Computed values

With OFR2, we obtain for AgCuSc2 [P4/mmm] an average volume per atom of 18.1 A^3/atom.
Calculations on ZrLaSbO6 [P312] with DFT (PBEsol) yield a lowest zone-center optical phonon frequency (negative if imaginary) of 90.54 1/cm, an average ε∞ of 4.268, an orientationally averaged refractive index in the long-wavelength limit of 2.066 and a refractive index difference ne − no of -0.158.
Calculations on titanium dioxide [Pna21] with DFT (PBEsol) yield a lowest zone-center optical phonon frequency (negative if imaginary) of 22.84 1/cm.
Calculations on ordered Zn0.75Cd0.25Se [P-43m] with HSE06 hybrid DFT (remark: doubtful: it includes the strain energy of another functional's geometry) yield a formation energy referenced to the F-43m phases of ZnSe and CdSe of 12.10 meV atom⁻¹.
With HISS, we obtain for MgCu2SiSeTe3 [Cm] (+1.5% biaxial strain in the (001) plane) a lowest zone-center optical phonon frequency (negative if imaginary) of 56.13 1/cm.
Calculations on Ga5In2As7 [R3m] with PET-OMAD-S (machine-learned potential) yield a compression modulus of 59 GPa.
Calculations on Al3InBP5 [R3m] with HSE12 yield a theoretical direct band gap of 1.306 eV.
With DD-r2SCANH, we obtain for Cs3As2Cl9 [P-3m1] a theoretical band gap Eg of 4.41 eV.